Computed values

Compound & Space group & Theory & ν_VRH & Polycrystalline P-wave velocity [km s⁻¹] & Transverse sound velocity v_t of the polycrystalline aggregate [km s⁻¹] & Debye temperature derived from elastic moduli [K] \\
\hline
K₂SnNbO₆ & Fm3̄m & DFT-r2SCAN & 0.258 & 7.754 & 4.427 & 619.2 \\
BeMg3S4 & P-43m & PET-OMat-S+D3(BJ) (machine-learned potential) & 0.334 & 6.801 & 3.399 & 418.8 \\